Simulation summary

LDA gives a (001) superlattice of rock-salt MgO and ZnO (2 and 2 cation planes in turn, stress-free, space group P4/nmm, pseudocubic axes a ≤ b) (remark: not checked against measurements) a lattice constant a of 4.194 Å, a lattice constant b of 4.194 Å, a c lattice parameter of 4.186 Å and a cell volume per formula unit of 18.41 Å^3. r²SCAN gives ZB AlN containing 16.7% indium and 16.7% lanthanum (cation basis) (zero stress, one Al$_{32}$In$_8$La$_8$N$_{48}$ special quasirandom structure (SQS)) (remark: not checked against measurements) an a of 4.663 Å. PBEsol gives (Lu, Ta) co-doped anatase TiO$_2$ (1 Lu_Ti + 1 Ta_Ti in 16 f.u.) (most favorable arrangement found, cell and ions relaxed, space group Pm, axes referred to ideal anatase, a ≤ b) (remark: not checked against measurements) a lattice constant a of 3.792 Å, a lattice constant b of 3.802 Å, a c lattice parameter of 9.695 Å, a cell volume per formula unit of 34.95 Å^3 and a maximum deviation of the cell angles from 90° of 0.1 deg. r²SCAN+rVV10 gives planar-constrained hexagonal h-AlN with 8.33% of the cations replaced by Ca and 8.33% by Zr (Al$_{40}$Ca$_4$Zr$_4$N$_{48}$ SQS supercell, one configuration, coherent with wurtzite (0001) at +1% biaxial strain) (remark: not checked against measurements) an a of 3.239 Å and a c-axis lattice constant of 4.503 Å. LDA gives polar orthorhombic (Pca21) Hf$_{0.5}$Zr$_{0.5}$O$_2$ with Mg on 6.25% of the cation sites and W on 6.25% of the cation sites (zero stress, one Hf$_{14}$Zr$_{14}$Mg$_2$W$_2$O$_{64}$ special quasirandom structure (SQS)) (remark: not checked against measurements) an a of 5.186 Å, a b of 4.974 Å and a c-axis lattice constant of 5.001 Å. HSE06 predicts that Mg-substituted wurtzite ZnS (4.17% cation-site substitution) (zero stress, one Zn$_{46}$Mg$_2$S$_{48}$ special quasirandom structure (SQS)) (remark: not checked against measurements) has an a of 3.842 Å and a c-axis lattice constant of 6.287 Å. r²SCAN predicts that wurtzite ZnO with Co on 8.33% of the cation sites (stress-free, one quasi-random Zn44Co4O48 cell) (remark: not checked against measurements) has an a of 3.236 Å and a c-axis lattice constant of 5.212 Å. r²SCAN+rVV10 predicts that Sr-doped layered hexagonal Zn$_{0.67}$Mg$_{0.33}$O (16.7% of cation sites, layers held flat) (zero stress, one Zn$_{24}$Mg$_{16}$Sr$_8$O$_{48}$ special quasirandom structure (SQS)) (remark: not checked against measurements) has an a of 3.564 Å and a c-axis lattice constant of 4.507 Å. r²SCAN+rVV10 gives Be/Ge co-doped rocksalt AlN with 8.33% Be and 8.33% Ge on the cation sites (zero stress, one Al$_{40}$Be$_4$Ge$_4$N$_{48}$ special quasirandom structure (SQS)) (remark: not checked against measurements) an a of 4.034 Å. LDA predicts that perovskite-type SrZrO$_3$ co-doped on the Zr sublattice with 1 Sc and 1 Nb per 8 formula units (lowest-energy configuration found, zero stress, space group P$\bar{1}$, pseudocubic axes with a ≤ b ≤ c) (remark: not checked against measurements) has a lattice constant a of 4.031 Å, a lattice constant b of 4.038 Å, a c lattice parameter of 4.041 Å, a cell volume per formula unit of 65.77 Å^3, an average inter-octahedral bond angle at the shared anions of 155.2 deg and a maximum deviation of the cell angles from 90° of 0.5 deg. PBEsol predicts that a perovskite BaTiO$_3$ supercell of 8 formula units with 1 Ti replaced by W and 1 Ba removed (lowest-energy configuration found, zero stress, space group R3m, pseudocubic axes with a ≤ b ≤ c) (remark: not checked against measurements) has a lattice constant a of 3.979 Å, a lattice constant b of 3.979 Å, a c lattice parameter of 3.979 Å, a cell volume per formula unit of 62.98 Å^3, an average inter-octahedral bond angle at the shared anions of 173.1 deg and a maximum deviation of the cell angles from 90° of 0.1 deg. r²SCAN+rVV10 predicts that polar orthorhombic (Pca21) Hf$_{0.5}$Zr$_{0.5}$O$_2$ with Sc on 12.5% of the cation sites and Mo on 6.25% of the cation sites (zero stress, one Hf$_{13}$Zr$_{13}$Sc$_4$Mo$_2$O$_{64}$ special quasirandom structure (SQS)) (remark: not checked against measurements) has an a of 5.254 Å, a b of 5.024 Å and a c-axis lattice constant of 5.053 Å. r²SCAN predicts that AlN:Mg (rock salt, 18.8 cation% Mg, 6.25% of N sites vacant for charge compensation) (zero stress, one Al$_{39}$Mg$_9$N$_{45}$ special quasirandom structure (SQS)) (remark: not checked against measurements) has an a of 4.111 Å. LDA predicts that wurtzite-type GaN containing 2.08 at.% substitutional phosphorus on an anion basis (unstrained Ga$_{48}$PN$_{47}$ supercell) (remark: not checked against measurements) has an a of 3.166 Å and a c-axis lattice constant of 5.164 Å. r²SCAN+rVV10 predicts that polar o-ZrO$_2$ with 6.25% of the cations replaced by Ca and 3.12% of the O sites left vacant as compensation ((001) film, 0% biaxial strain, one Zr$_{30}$Ca$_2$O$_{62}$ SQS) (remark: not checked against measurements; the polar phase is strongly distorted) has an a of 5.221 Å, a b of 5.091 Å and a c-axis lattice constant of 5.136 Å. PBEsol gives planar-constrained hexagonal h-AlN with 16.7% of the cations replaced by Ca and 16.7% by Hf (Al$_{32}$Ca$_8$Hf$_8$N$_{48}$ SQS supercell, one configuration, coherent with wurtzite (0001) at +3% biaxial strain) (remark: not checked against measurements) an a of 3.402 Å and a c-axis lattice constant of 4.476 Å.